DFT results

With PBEsol, we obtain for Ni_Cr in WMoCrC3 (P-6, No. 174) (1 in 6) a substitution energy of 2.79 eV.
With HSE06, we obtain for In_Ag (6-fold site) in Ca3Ag8 (Im-3m, No. 229) (1 in 32) a substitution energy of -0.45 eV.
Calculations on Co_Fe (10-fold site) in Fe6B2Si (Immm, No. 71) (1 in 24) with HSE06 (remark: doubtful: it includes the strain energy of another functional's geometry) yield a substitution energy of -0.07 eV.
Calculations on Sn substituting for Mg in hcp Mg (P63/mmc) (1 in 36) with PBEsol (remark: doubtful) yield a substitution energy of -0.57 eV.
Calculations on Ta_Ti in ScTi2Fe3 (P4/mmm, No. 123) (1 in 8) with r²SCAN+rVV10 yield a substitution energy of -0.15 eV.
Calculations on Cs_K (8-fold site) in K3ZnF6 (I4/m, No. 87) (1 in 9) with PBEsol yield a substitution energy of -0.01 eV.
Calculations on Bi_Sn in 2H-SnS2 (P-3m1, No. 164) (1 in 9) with HSE06+D3(BJ) (remark: doubtful: it includes the strain energy of another functional's geometry) yield a substitution energy of 1.78 eV.
With r²SCAN+rVV10, we obtain for N_O in Ba2ScAsO6 (Fm-3m, No. 225) (1 in 24) a substitution energy of 5.32 eV.